Calculated properties

HfZrO4 in Pc, Ti on Hf's site next to Y on Hf's site, polar orthorhombic phase, Hf and Zr in alternate (001) planes, charge 0, spin 1/2, about C1 symmetry, nucleus: Y with 7 O at 2.14 to 2.55 Å, part of the defect, 4.67 Å from the atom with the most spin
functional: HSE06 hybrid DFT
remark: hardly checked against measurements for such a metal; a lower, rearranged state exists; the isotropic part lacks core polarization
⁸⁹Y hyperfine A-tensor eigenvalue of smallest magnitude: -0.56 MHz
intermediate-magnitude principal value of the ⁸⁹Y hyperfine tensor: -0.58 MHz
⁸⁹Y hyperfine A-tensor eigenvalue of largest magnitude: -3.39 MHz